Simulation summary

further H atom added to Rh(111) with an existing H coverage of 7.6 atoms nm⁻², A = 1.57 nm² by rev-vdW-DF2 → d(H_ads–Rh_surf), shortest 1.84 Å